Calculated properties

Within MS0, Nb₂Ru₃Al(110) surface (P4/mmm, tetragonal) (4.4 Å thick) is found to have a work function of 4.57 eV.

Within DFT-LDA, the (100) surface of BaCaCdPAs (Cmc21) (8.7 Å film) is found to have a calculated smallest direct gap of 0.693 eV.

Within HSE06 hybrid DFT, a substitutional I impurity at the Te site (ITe) in SbGaS₂Te (Cc, monoclinic) (1-in-6 replacement) (remark: doubtful) is found to have a calculated widest gap near the Fermi level of 0.953 eV.

Within HSE06 hybrid DFT, a substitutional Au impurity at the Ag site (AuAg) in orthorhombic AgAlO₂ (1-in-8 replacement) is found to have a lattice constant a of 5.517 Å, a lattice constant b of 6.897 Å, a lattice constant c of 5.440 Å and a change in volume per atom of 0.702 %.

RbCoBiCl₆(11-20) surface (P312, trigonal) (6.7 Å thick) was studied in HSE06 hybrid DFT, where its mean distance to the nearest neighbour equals 2.462 Å, its distance between the film's outermost nuclei equals 8.293 Å and its shortest distance between two atoms equals 2.247 Å.

Within r2SCAN+D3(BJ), an atomically thin sheet of Ta₂Mo₃S₁₀ (Cm, monoclinic) (layer count 1) is found to have a density of states within about 0.2 eV of the Fermi level of 0.308 states/eV per atom.

Fe₄Pd₄Ni₅(100) surface (I4/m, tetragonal) (9.4 Å thick) was studied in r2SCAN meta-GGA (remark: doubtful: it includes the strain energy of another functional's geometry), where its surface energy equals 1.99 J/m2.

P substituting for S in Pb6S2Se3Te (C2/m) (25% P) was studied in GGA-PBEsol, where its calculated gap between filled and empty levels equals 0.000 eV.

Within TASK, CeRu2P2 (I4/mmm) is found to have a density of states within about 0.2 eV of the Fermi level of 0.776 states/eV per atom.

Within r2SCAN meta-GGA, a neutral B vacancy (VB) in Ti₂Ir₆B (P4/mmm, tetragonal) (36 atoms per supercell, pure elements as reference) (remark: doubtful) is found to have a defect formation energy of -1.16 eV.

Mo₂CoB₂(100) surface (Immm, orthorhombic) (7.9 Å thick) was studied in DFT-LDA, where its calculated band gap equals 0.00 eV.

Within vdW-DF-C09, Sc₄Zn₃Al(11-20) surface (R-3m, rhombohedral) (11.7 Å thick) is found to have a density of states within about 0.2 eV of the Fermi level of 1.046 states/eV per atom.

Within r2SCAN+SOC, L12 Pt₃Ag(311) surface (Pm-3m, cubic) (5.9 Å thick) is found to have a density of states within about 0.2 eV of the Fermi level of 1.071 states/eV per atom.

Within r2SCAN meta-GGA, the (001) surface of MgZnSi2O6 (C2/c) (5.0 Å film) is found to have a surface energy of 1.32 J/m2.

Within r2SCAN meta-GGA, Ta₄MoVC₆ (C2/m, monoclinic) is found to have a density of states within about 0.4 eV of the Fermi level of 0.416 states/eV per atom.

Within SG4, WRhNi₄ (F-43m, cubic) is found to have a calculated band gap of 0.00 eV.